RPBE at r2SCAN's lattice run on fluorite CaF2, oxygen substitutional on fluorine neighboring a fluorine monovacancy, charge state +1, C_2v symmetry finished: mean O–Ca distance (defect O to 2 Ca neighbours) = 2.286 Å